Simulation summary

Formula  Case  Theory  Remark  Median lowest-site insertion energy E_ins (5 cells, free-gas reference, negative = bound) [eV]  Incorporation energy with zero-point correction at the most stable site (from the free gas, negative if exothermic, median over 5 cells) [eV]
low-density amorphous SiO2  one HF molecule  r2SCAN+rVV10  not checked against measurements; the glass is a bond-switching model  -0.48  -0.41